Calculated properties

1. monoclinic (P21/c) HfO2 with Zr on 50% of the cation sites, with the dopants filling adjacent cation planes in turn, normal to the polar phase's b axis, stress-free, Hf16Zr16O64 cell: r2SCAN+rVV10 mean static permittivity (at fixed strain) 18.5, lowest principal static permittivity (at fixed strain) 15.1, middle principal static permittivity (at fixed strain) 19.3, highest principal static permittivity (at fixed strain) 21.1
2. Zn-doped, O-deficient tetragonal Hf0.5Zr0.5O2 (P42/nmc) with Zn on 3.12% of cation sites and compensating vacancies on 1.56% of O sites, stress-free, one quasi-random Zr16Hf15ZnO63 cell: r2SCAN+rVV10 (remark: this method missed its lab check; functionals disagree widely) mean static permittivity (at fixed strain) 55.2, lowest principal static permittivity (at fixed strain) 19.0, middle principal static permittivity (at fixed strain) 70.9, highest principal static permittivity (at fixed strain) 75.7
3. Zn-doped m-HfO2 (P21/c), 9.38 cat% Zn, with 4.69% compensating O vacancies, stress-free, one quasi-random Hf29Zn3O61 cell: HSE06 hybrid DFT mean static permittivity (at fixed strain) 16.8, lowest principal static permittivity (at fixed strain) 14.9, middle principal static permittivity (at fixed strain) 17.6, highest principal static permittivity (at fixed strain) 17.9
4. Ce-substituted Pca2₁ Hf0.5Zr0.5O2, 3.12% of cation sites, stress-free, one quasi-random Zr16Hf15CeO64 cell: DFT-LDA mean static permittivity (at fixed strain) 23.5, static permittivity along the long axis a (at fixed strain) 20.7, static permittivity along b (at fixed strain) 25.7, static permittivity along the polar axis c (at fixed strain) 24.1